Simulation summary

We ran TASK on an O vacancy near the interface of amorphous Y2O3 on amorphous SiO2 (0.2 Å into the amorphous SiO2 from interface 1, at a site bonded to 2 Si + 1 Y) (remark: one site in one model; shallow levels aren't counted) and found that its preferred charge state for a Fermi level at the valence band top of amorphous Y2O3 is 2 e and its q at E_F = E_CBM of amorphous Y2O3 is 0.00 e.